{"formula": "bare Co(0001)", "case": "surface Co atom (bonded to 9 Co, and to W of the adsorbate; 0.1 Å below the adsorbate-free surface's top heavy atom) beside the adsorbed product of the step WCl5 → WCl4* + Cl*, coverage 1.19 per nm²", "xc": "r²SCAN ΔSCF on r²SCAN+rVV10 geometries", "remark": "its lab check passed, but had no case like this; the program warned about the relaxation's electronic state; its calibration, in a metal, may not carry over; the product may have lower forms; about the mean of a spin-split line", "Co 2p3/2 BE (vs. E_F, one-point calibration to experiment) [eV]": 778.67}